Simulation summary

α-Al2O3 (R-3c), Te on O's site, net spin 1 μB at charge +3 and 0 μB at charge +2, in a metastable form at charge +3 by DFT (r2SCAN) (remark: one charge is never the lowest (negative U); such energies were too low in their lab check) -> Eem for electron capture at q = +3 (vertical, if radiative) 4.39 eV, vertical photoionization energy for electron emission from charge state +2 6.86 eV, vertical PL energy, valence band hole captured by the defect at q = +2 0.29 eV, vertical hole photoionization energy of the defect in charge state +3 2.76 eV